FeCoPt4Ni3 (Cm, no. 8) was studied in PET-OMat-S (machine-learned potential), where its bulk modulus B0 equals 170 GPa. Mg5In2Sn2 (C2/m, no. 12) was studied in PBEsol, where its bulk modulus B0 equals 44 GPa. TiTaAlN (P-6m2, no. 187) was studied in PBEsol, where its bulk modulus B0 equals 191 GPa. Sc2Rh4Zn2B (I4/mmm, no. 139) was studied in HISS, where its bulk modulus B0 equals 168 GPa. Within SevenNet-0 (machine-learned potential), CeSn3S8 (Pm-3m, no. 221) is found to have a bulk modulus B0 of 72 GPa. Within r2SCAN, La3LuTe2SeS (Pm) is found to have a bulk modulus B0 of 68 GPa. Ti3Ir2NiGa2Si (Amm2, no. 38) was studied in PBEsol, where its bulk modulus B0 equals 197 GPa. Hg2MgZnSe4 (I-4) was studied in PBEsol, where its bulk modulus B0 equals 53 GPa.